SbPTe3 [C2/m] was studied in r2SCAN+rVV10 (remark: doubtful: it includes the strain energy of another functional's geometry), where its E_f equals 0.05 eV/atom. Within r2SCAN, rhombohedral AlBAs2 [#160] is found to have an elastic Debye temperature θD of 481.5 K. Within BEEF-vdW, Ta7Ni [I4/mmm] is found to have a reflectivity at 589 nm of 63.29 %, an index of refraction n for 589 nm light of 2.808, a k (589 nm) of 4.013, an index of refraction n for 193 nm light of 1.241 and a k (193 nm) of 2.872. tetragonal Y2Cu4As5 [#139] (uniaxially strained by +0.8% along [110]) was studied in r2SCAN, where its mean atomic volume equals 17.8 Å³ per atom.